Simulation summary

α-NaAlO2 (space group R-3m) by revPBE => mean electron effective mass 0.39 m_e
defect chalcopyrite Ga₂HgSe₄ (space group I4̄) by GLLB-SC => mean electron effective mass 0.14 m_e